First-principles data

compound, space group, system, functional, remark, result
AgZn2AlSe4, I-42m, "Ga substituting for Al, 1 in 5", r2SCAN+rVV10, doubtful: it includes the strain energy of another functional's geometry, energy of substitution 0.79 eV
SrPdGe₃, "Fmm2, #42", -, TPSS, -, D(E) averaged from about 0.4 eV below to about 0.4 eV above E_F 0.338 states/eV per atom
Ga₂AlN₂P, "Imm2, #44", "(100) slab, 5.1 Å thick film", PBEsol+D3(BJ), doubtful: it includes the strain energy of another functional's geometry, γ_surf 1.74 J/m^2
WMo3P6As2, Cm, "O substituting for P (site 2 of 6), 1 in 18", PBEsol, -, D(E) averaged from about 0.4 eV below to about 0.4 eV above E_F 0.258 states/eV per atom
PbCd₂Se₃, "C2/c, #15", -, HSE06, -, computed largest energy gap near the Fermi level 0.487 eV; computed ε(lowest unoccupied) − ε(highest occupied) 0.487 eV
HfPd₅Al, "P4/mmm, #123", -, HSEsol, -, D(E) averaged from about 0.4 eV below to about 0.4 eV above E_F 0.147 states/eV per atom; isotropic shear modulus μ (Hill approximation) 76.01 GPa; Young's modulus (Voigt–Reuss–Hill average) 199.9 GPa; C11 258.6 GPa; C12 143.9 GPa; C13 140.2 GPa
Cr₃Ni₅, "Cmmm, #65", -, HLE17, -, D(E) averaged from about 0.4 eV below to about 0.4 eV above E_F 1.169 states/eV per atom; spin polarisation near the Fermi level 43.85 %; maximum atom-resolved spin moment 3.830 μ_B
MgY₂Au, "P4/mmm, #123", "(110) slab, 7.8 Å thick film", mBEEF, -, computed electronic band gap 0.00 eV
Zr3Ge2SiN8, Imm2, -, HSE06, -, computed largest energy gap near the Fermi level 2.213 eV; computed ε(lowest unoccupied) − ε(highest occupied) 2.213 eV
Cr₃C₂, "Cmcm, #63", "substitutional N on the C site (NC) (6-fold site), 1 out of 12", MACE-MPA-0 (machine-learned potential), -, energy of substitution -0.98 eV
YInSnBr₆, "P312, #149", "(112̄0) slab, 7.4 Å thick film", PBEsol, -, computed electronic band gap 2.98 eV
K₄Na₂AsBi, "P6̄m2, #187", "substitutional Te on the As site (TeAs), 1 out of 4", r2SCAN, doubtful, total magnetization of the cell 0.251 μ_B; maximum atom-resolved spin moment 0.008 μ_B
HfPd₂In, "P4/mmm, #123", "substitutional Mg on the In site (MgIn), ε_biaxial = +1.6%, strain plane (001) in the ordered-cell basis, doping level 1/8", r2SCAN, -, D(E) averaged from about 0.4 eV below to about 0.4 eV above E_F 0.506 states/eV per atom
PtTe, P63/mmc, "(10-10) surface, 11.0 Å film", r2SCAN, -, γ_surf 0.39 J/m^2
Ge4SSe3, Pm, "P substituting for S (site 1 of 2), 1 in 4", r2SCAN+rVV10, -, unit-cell edge length a 8.965 angstrom; unit cell dimension b 3.723 angstrom; c-axis length 11.78 angstrom; average distance from the dopant site to its 3 nearest neighbors 2.448 angstrom; volumetric strain based on volume per atom -1.274 %
Hf₆CoPd₂, "Amm2, #38", "(010) slab, 13.7 Å thick film", HSE06, -, work function Φ 4.26 eV
La₆Ni₄N₆Sb₃P, "Amm2, #38", -, PET-OMat-S (machine-learned potential), -, volume per atom 17.9 A^3/atom
Hf2Rh2In, P4/mbm, "(101) surface, 10.3 Å film", HSE06, doubtful: it includes the strain energy of another functional's geometry, γ_surf 1.85 J/m^2
cubic perovskite BaNbO₃, "Pm3̄m, #221", -, r2SCAN-L, doubtful, D(E) averaged from about 0.4 eV below to about 0.4 eV above E_F 0.302 states/eV per atom
HfV₃Ga₂N₂, "P3m1, #156", -, PBEsol, -, unit-cell edge length a 2.979 angstrom; c-axis length 12.84 angstrom
Ag₂P₂O₇, "C2/m, #12", "neutral missing O atom (VO) (site 3 of 3), pure-element reservoirs, 33-atom supercell", r2SCAN, -, formation energy 2.43 eV
Cs3AgF4, Immm, "neutral Ag vacancy, 32-atom cell, from the pure elements", HSE06, doubtful: it includes the strain energy of another functional's geometry, formation energy 0.93 eV
Heusler Co2MnGa, Fm-3m, "Bi substituting for Co, 1 in 16", BLYP, doubtful: it includes the strain energy of another functional's geometry, energy of substitution 3.60 eV
Au₅Ag, "P4/mmm, #123", "substitutional Mg on the Ag site (MgAg), 1 out of 4", MACE-MPA-0 (machine-learned potential), -, energy of substitution -1.21 eV
PtPdSe4, C2/m, "sheet, 1 layer", rVV10, -, electron affinity χ 5.04 eV
Pd4Cu3Ga2, P-3m1, "(10-10) surface, 10.9 Å film", HSE06, -, D(E) averaged from about 0.2 eV below to about 0.2 eV above E_F 0.245 states/eV per atom
Hf₂Sn₃S₁₀, "P3̄m1, #164", "neutral missing Hf atom (VHf), pure-element reservoirs, 45-atom supercell", rVV10, -, formation energy 7.03 eV
TaMn₂Si, "Fm3̄m, #225", -, r2SCAN, -, D(E) averaged from about 0.4 eV below to about 0.4 eV above E_F 0.624 states/eV per atom; spin polarisation near the Fermi level -88.55 %; maximum atom-resolved spin moment 0.656 μ_B
Ag2GaAl4, R-3m, -, MS-PBEl, doubtful, D(E) averaged from about 0.2 eV below to about 0.2 eV above E_F 0.316 states/eV per atom
ZrTiCu, -, "(110) film, thickness of about 9 Å, with substitution of the outermost Cu by Au", HISS, -, computed electronic band gap 0.00 eV
ScHfCoZn, "P4mm, #99", "(110) slab, 4.5 Å thick film", PBEsol, -, net magnetization 0.00 μB per atom
Nb6WRh, I4/mmm, -, PET-OMAD-S (machine-learned potential), -, bulk modulus 179 GPa